Computed values

formula & space group & system & method & remark & result \\
\hline
h-BN & P63/mmc & Be on B's site next to Be on B's site, at the measured lattice, charge 0, spin 1, about C1 symmetry & HSE06 & - & net spin on all the B atoms -0.02 electrons; net spin on all the Be atoms 0.02 electrons; net spin on all the N atoms 1.99 electrons \\
4H-SiC & P63mc, no. 186 & Be-B pair (Be_Si–B_Si), 4H structure, defect charge 0, electron spin 1/2, pair of hexagonal Si lattice sites, roughly C1 symmetry & HSE06 & the cell is far too small for this state & net spin on all the B atoms 0.00 electrons; net spin on all the Be atoms 0.02 electrons; net spin on all the C atoms 0.96 electrons; net spin on all the Si atoms 0.02 electrons \\